## aqueous cleavage of the Si-N bond of the silicon-rich nitride cluster model Si(SiH3)2(NH2)-NHSiH3 by OH⁻, 3 extra explicit H2O, [etchant] = 1 M, associative pathway
r²SCAN-D4/SMD//B3LYP-D4 results
remark: this method missed its lab check; in ωB97M-V/SMD it lies below a neighboring minimum, so is no barrier from that side
relative Gibbs energy of TS4 (hydrogen transfer, 25 °C, separated reactants taken as zero): 27.1 kJ mol⁻¹

## interstitial F near the interface of amorphous HfO2 on amorphous InGaZn4O7, 0.4 Å into the amorphous InGaZn4O7 from interface 2, bonded to 2 Hf at charge +1, bonded to 1 Hf at charge -1
HISS results
remark: one site in one model; a metastable level in HSE06; the glass itself may hold the carrier; includes a wider rearrangement of the stack; involves a charge at which the stack's own anions bond to each other; the defect moves or rebonds away from this site; not converged with the cell's size; the same calculation in HSE06 missed its lab check
(+1/0) charge transition level above the VBM of amorphous InGaZn4O7: 3.07 eV

## polar o-phase of Hf0.5Zr0.5O2 (Pca2₁), biaxially strained (+1%) (101) film, single Hf16Zr16O64 SQS, coherent polarization reversal, O-crossing path through Pbcm (cation planes traversed)
HSE06 on r²SCAN+rVV10 geometries results
remark: not checked against measurements
polarisation switching barrier: 198.3 meV per formula unit

## hafnium(IV) sulfide (No. 164), 1T phase, slip plane (0001), shear direction [-1100], remaining stresses relaxed to zero
r²SCAN+rVV10 results
remark: the indices depend on the axes' setting, which may be turned 180° about c from the usual one
true shear stress at a shear strain of 17.5%: 0.80 GPa